DFT results

According to rev-vdW-DF2, the band of the Si-O stretch of OH bonded to Hf and Si (one mode per cell) at the reacting site before the step O-HfBr3* + NH3 → O-HfBr2(NH2)* + HBr (earlier: HfBr4 binds at O-H and loses Br as HBr) on α-cristobalite SiO2(101) with a single-silanol density of 4.9 nm⁻² (1.6 nm² cell) (remark: not checked against measurements; less sure, as it couples to atoms that were held) has a surface-normal component of the infrared intensity per cell of 44 km/mol.